Computed values

At the DFT-PBEsol level, the (0001) surface of BaMo3Se3 (P63/m) (11.2 Å film) shows a work function Φ of 3.3 eV.
According to DFT-PBEsol, a thin film exposing the (010) face of FePd5 (~11 Å thick, outermost Pd replaced by Ni) has a work function Φ of 4.7 eV.
According to DFT-PBEsol, the Ga(Sn) defect in a sheet of tin monoselenide (SnSe) (1/18 substitution) has a work function Φ of 4.2 eV.
At the hybrid DFT (HSE06) level, the (11-20) face of FeCo3Pd2 (P3m1) (3.9-Å-thick slab) shows a work function Φ of 4.4 eV.
According to DFT (r2SCAN), the (100) surface of WRuO4 (Cmmm) (6.8 Å film) has a work function Φ of 5.8 eV.
According to DFT (r2SCAN), the (110) face of CaNiIn4 (Cmcm) (4.2-Å-thick slab) has a work function Φ of 3.9 eV.
According to DFT-PBEsol, a thin film exposing the (10-10) face of Mg2Co3Ga (with a thickness of about 8 Å, orientation given in the ordered crystal's own axes) has a work function Φ of 3.9 eV.
According to v2-sregTM, the (110) face of TiCo2Sn (P4/mmm) (8.7-Å-thick slab) (remark: doubtful) has a work function Φ of 4.5 eV.
According to DFT-PBEsol, the (001) surface of Ca3Ir4Sn4 (I-43m) (8.0 Å film) has a work function Φ of 4.4 eV.
According to vdW-DF3-opt1, the (001) surface of Rh4Pd (Immm) (20.2 Å film) has a work function Φ of 5.0 eV.
At the DFT (LDA) level, the (110) face of Ni4CuAl3 (P4/mmm) (8.1-Å-thick slab) shows a work function Φ of 4.9 eV.
According to hybrid DFT (HSE06), the (010) surface of La6PAs5 (C2/m) (19.4 Å film) has a work function Φ of 3.5 eV.
At the hybrid DFT (HSE06) level, the (11-20) face of Hf2ZrNbN4 (P-6m2) (4.6-Å-thick slab) shows a work function Φ of 3.8 eV.
At the DFT-PBEsol level, the (110) surface of MgAu2Bi (P4/mmm) (4.8 Å film) shows a work function Φ of 3.9 eV.
At the optB88-vdW level, the (100) face of SrCo2Ga2 (P4/nmm) (8.3-Å-thick slab) shows a work function Φ of 3.3 eV.
According to DFT-PBEsol, the (110) face of ZnInSn (F-43m) (9.3-Å-thick slab) has a work function Φ of 4.1 eV.